Calculations on a slab model of the antipolar orthorhombic Pbca ZrO2 (100) surface (free-standing, 6 cation layers) (Miller indices referred to a 10.1 × 5.3 × 5.1 Å cell, NH substituted for O, 1 per 27 Å² surface cell on each side) with HSE06 on r2SCAN+rVV10 geometries (remark: not checked against measurements; the bare film is only metastable) yield an energy per O-to-NH exchange on the clean film by reaction with NH3 and loss of H2O (products minus reactants) of 1.204 eV.